Calculated properties

Within DFT-r2SCAN, TiVMo2 [F-43m] is found to have a plasma frequency ω$_p$ of 4.39 eV, an RMS Fermi velocity of 3.61 ×10⁵ m/s and a ρ$_0$ × λ of 10.0 ×10⁻¹⁶ Ω m².
Within r2SCAN+U, K$_2$CdFeO$_4$ [I$\bar{4}$] is found to have an energy separation to the next valence band of the same spin of 0.00 eV.
Within r2SCAN+SOC, AgZnF$_3$ [P4/mbm] is found to have a valence-band spin splitting Δ$_v$ of 0.00 meV, a valence-band spin-splitting strength α$_v$ of 0.00 eV Å, a magnitude of the conduction-band spin splitting of 0.00 meV and a conduction-band spin-splitting coefficient α of 0.00 eV Å.
Ba$_6$N$_3$IBr$_2$ [P$\bar{3}$m1] was studied in r2SCAN+rVV10 shifted to the HSE06 gap, where its static index of refraction (electronic only) equals 2.24, its electronic contribution to the dielectric constant equals 5.02, its n(589 nm) equals 2.43, its long-wavelength birefringence equals 0.003, its refractive-index anisotropy at 589 nm equals 0.016 and its photon energy at which the direct absorption coefficient reaches 1 μm⁻¹ equals 2.43 eV.
intermetallic Sr6IrBi2 [P-62m, hexagonal] was studied in r2SCAN+rVV10, where its net magnetization equals 0.0 μ_B/atom.
Within DFT-r2SCAN, Ta$_3$Zn$_2$N [P4$_1$32] is found to have an imaginary part of the interband dielectric function at 3 eV of 15 and an imaginary part of the interband dielectric function at 5 eV of 9.2.
YSbO$_2$S [P2$_1$/m] was studied in DFT-r2SCAN, where its principal EFG component V$_{zz}$ at the Y site equals 3.55 ×10²¹ V/m², its electric field gradient asymmetry η at the yttrium nucleus equals 0.72, its principal EFG component V$_{zz}$ at the Sb site equals -26.1 ×10²¹ V/m², its electric field gradient asymmetry η at the antimony nucleus equals 0.33, its absolute value of the nuclear quadrupole coupling constant of antimony equals 343 MHz and its highest nuclear quadrupole resonance frequency of antimony equals 101 MHz.
YIr$_2$Ge$_2$ [P4/nmm] was studied in DFT-r2SCAN, where its ε$_1$ at 633 nm equals -1.1 and its Im(ε) at 633 nm equals 16.
Within DFT-r2SCAN, ZnAl$_2$ [I4/mmm] is found to have a lightness (L*) of 93, a CIE 1976 a* coordinate of -3, a b* coordinate in CIELAB colour space of -3 and a chroma (C*$_{ab}$) of 4.
Within r2SCAN+U, Ba$_6$Cu$_{11}$F$_{34}$ [P$\bar{1}$] is found to have a theoretical bandgap energy of 2.8 eV.
Within r2SCAN+U+rVV10, Tl2CrCl5 [P4/mmm] is found to have an average volume of thallium atoms by Bader partitioning of 31.0 Å³, an average volume of chromium atoms by Bader partitioning of 8.9 Å³ and an average volume of chlorine atoms by Bader partitioning of 27.8 Å³.
Within DFT-r2SCAN, CrMn2Fe5 [I4/mmm] is found to have an average volume of chromium atoms by Bader partitioning of 11.7 Å³, an average volume of manganese atoms by Bader partitioning of 11.8 Å³ and an average volume of iron atoms by Bader partitioning of 12.7 Å³.